## PdTe2 in P-3m1, +3.6% biaxial strain in the (0001) plane, other dimensions held
GGA-PBE results
minimum optical phonon frequency ω$_{min}$ at the Γ point (imaginary modes negative): 70.75 1/cm

## Ir$_3$NiSi$_4$ in Pm
SCAN results
remark: doubtful: it includes the strain energy of another functional's geometry
heat of formation: -0.7 eV/atom

## NiSeSn in P2$_1$3, cell parameters taken from PtSnSe
GGA-PBE results
N(E) within ~0.4 eV of E$_F$: 0.501 states/eV per atom

## CsAuF2 in R-3m
revPBE results
remark: doubtful
harmonic average of the effective mass of holes over crystal directions: 2.375 m_e

## As$_2$Mg$_4$P$_2$Pb in P4/mmm
r²SCAN+D3(BJ) results
N(E) within ~0.2 eV of E$_F$: 0.628 states/eV per atom

## Br$_4$CrFe in Cm
LDA results
N(E) within ~0.2 eV of E$_F$: 0.885 states/eV per atom
spin polarization P close to the Fermi level: -32.58 %
maximum local spin moment: 3.428 μ_B

## barium aluminum tantalate in Fm$\bar{3}$m
MACE-MPA-0+D3(BJ) (machine-learned potential) results
average volume per atom: 13 Å³ per atom

## O$_8$Sn$_3$V$_2$, 2D slab, +1.2% equibiaxial in-plane strain
GGA-PBEsol results
EA: 3.5 eV